Simulation summary

## CrCo2 (Cmcm), (010) surface, 12.8 Å film
MEAM (force field) results
surface formation energy: 1.94 J m⁻²

## SnAg2Sc2S6(0 1 0) slab (C2/m), 16.7 Å film
HSE06 results
computed direct gap Eg,dir: 1.756 eV

## tetragonal germanium phosphide(1 1 0) slab, 5.0 Å film
PBEsol results
remark: doubtful
D(E) averaged from about 0.2 eV below to about 0.2 eV above EF: 0.391 states/eV per atom

## SnNi2Hf2(1 0 0) slab (P42/mnm), 10.5 Å film
r2SCAN+rVV10 results
remark: doubtful: it includes the strain energy of another functional's geometry
surface formation energy: 2.33 J m⁻²

## tetrataenite (FeNi), silicon replacing iron, 1 in 16
r2SCAN results
lattice parameter a: 2.517 angstrom
c: 3.515 angstrom
average bond length at the dopant site (12 nearest neighbors): 2.491 angstrom
per-atom volume change ΔV/V0: -0.289 %

## LaCu3 (P63/mmc)
r2SCAN results
crystallographic density Dx: 7.280 g/cm³
average nearest-neighbor distance ⟨dNN⟩: 2.616 angstrom
lattice parameter a: 6.375 angstrom
c: 4.272 angstrom
mean Cu–neighbor distance (12 nearest neighbors): 2.908 angstrom

## Np4SO3 (Pm-3m)
PBEsol results
compression modulus: 162 GPa

## BiSb3Te6 (Pm), 2D slab, 1 layer
rev-vdW-DF2 results
harmonic mean of the directional hole effective masses: 0.505 m_0